First-principles data

Compound & System & Functional & Remark & Result \\
\hline
GaN with dual cation substitution by Ca (25%) and Ge (25%) in the layered-hexagonal (h-BN-type) phase, layers held planar & stress-free, one quasi-random Ga24Ca12Ge12N48 cell & PBEsol & not checked against measurements & lattice parameter a 3.498 Å; lattice constant c 4.634 Å \\
Mg-doped rocksalt AlN with 6.25% cation substitution and charge-compensating vacancies on 2.08% of the nitrogen sites & stress-free, one quasi-random Al45Mg3N47 cell & r2SCAN & not checked against measurements & lattice parameter a 4.062 Å \\
sphalerite-type AlN with Mg and Sn occupying 8.33% and 8.33% of the cation sublattice, respectively & stress-free, one quasi-random Al40Mg4Sn4N48 cell & LDA & not checked against measurements & lattice parameter a 4.411 Å \\
GaN with dual cation substitution by Mg (8.33%) and Si (8.33%) in the layered-hexagonal (h-BN-type) phase, layers held planar & clamped to the wurtzite phase's (0001) plane at -2% biaxial strain, one quasi-random Ga40Mg4Si4N48 cell & r2SCAN & not checked against measurements & lattice parameter a 3.113 Å; lattice constant c 5.413 Å \\
polar orthorhombic (Pca21) Hf0.5Zr0.5O2 with Al on 12.5% of the cation sites and Mo on 6.25% of the cation sites & stress-free, one quasi-random Hf13Zr13Al4Mo2O64 cell & PBEsol & not checked against measurements & lattice parameter a 5.261 Å; b 4.986 Å; lattice constant c 5.023 Å \\
AlN with dual cation substitution by Be (25%) and Sn (25%) in the layered-hexagonal (h-BN-type) phase, layers held planar & stress-free, one quasi-random Al24Be12Sn12N48 cell & r²SCAN+rVV10 & not checked against measurements & lattice parameter a 3.262 Å; lattice constant c 4.593 Å \\
rock-salt Al$_{0.75}$Sc$_{0.25}$N co-doped with 8.33 at.% Mg and 8.33 at.% Hf (cation basis) & stress-free, one quasi-random Al28Sc12Hf4Mg4N48 cell & r²SCAN+rVV10 & not checked against measurements & lattice parameter a 4.244 Å \\
sphalerite-type GaN with Ca and Sn occupying 25% and 25% of the cation sublattice, respectively & stress-free, one quasi-random Ga24Ca12Sn12N48 cell & PBEsol & not checked against measurements & lattice parameter a 4.790 Å \\
CaTiO$_3$ (perovskite, 8 f.u. cell, 4 Bi in place of Ca, 4 Sc in place of Ti) & one quasi-random cell, stress-free, space group Cc, pseudocubic axes a ≤ b ≤ c & LDA & not checked against measurements & lattice parameter a 3.894 Å; lattice constant b 3.894 Å; lattice parameter c 3.918 Å; V$_f$.u. 59.41 Å3 \\
Ti-substituted ZnO in the zinc blende structure, 4.17% of cation sites, charge-balanced by empty cation sites (4.17% of cation sites) & stress-free, one quasi-random Zn44Ti2O48 cell & r²SCAN+rVV10 & not checked against measurements & lattice parameter a 4.543 Å \\
rock-salt Al$_{0.67}$Sc$_{0.33}$N co-doped with 4.17 at.% Mg and 4.17 at.% Ti (cation basis) & stress-free, one quasi-random Al28Sc16Ti2Mg2N48 cell & r2SCAN & not checked against measurements & lattice parameter a 4.237 Å \\
rock salt GaN with Mg on 12.5% of the cation sites and Ge on 12.5% of the cation sites & stress-free, one quasi-random Ga36Mg6Ge6N48 cell & r2SCAN & not checked against measurements & lattice parameter a 4.225 Å \\